compound	symmetry	system	theory	remark	result
Ta₃Ru₅B₂	P4/mbm	r2SCAN structure	r2SCAN	-	resistivity–mean free path product for transport along a, constant-λ approximation 243 ×10⁻¹⁶ Ω m²; ρλ along the c axis at constant λ 15.3 ×10⁻¹⁶ Ω m²; ρλ product (constant mean free path, from the direction-averaged conductivity) 40.8 ×10⁻¹⁶ Ω m²
Si₂₈B₆P₄O₇₅ glass (a borophosphosilicate with Si, B and P in the atomic proportions 14:3:2)	-	one CH4 molecule, at one cell's lowest site, centred 3.03 Å from the nearest atom of the undisturbed glass, closest contact H to O 2.47 Å	r2SCAN on r2SCAN+rVV10 geometries	not checked against measurements; the glass is a bond-switching model	gas insertion energy E_ins (w.r.t. the free gas, negative for binding) -0.05 eV
Pca2₁ ZrO₂ with 3.12% Ta on cation sites and 1.56% N on anion sites	-	stress-free, one quasi-random Zr31TaO63N cell, single domain, axis 1 the long one and 3 along the polarization as counted from fluorite	r2SCAN	not checked against measurements	piezoelectric strain coefficient d33 -1.7 pm/V; piezoelectric strain coefficient d31 -4.4 pm/V; piezoelectric strain coefficient d32 -3.0 pm/V; piezoelectric strain coefficient d15 -4.1 pm/V; piezoelectric strain coefficient d24 8.8 pm/V; d33,f with in-plane substrate clamping, along c -3.83 pm/V
α-Al₂O₃	R3̄c	Ru in an interstitial position, charge -2, atom: Al with 4 O at 1.78 to 2.32 Å and 1 Ru at 2.18 Å, 2.2 Å from the defect	r2SCAN	-	ground-state q_Bader(Al) 2.38 e; shift in the QTAIM atomic charge of Al from its value in the defect-free crystal -0.13 e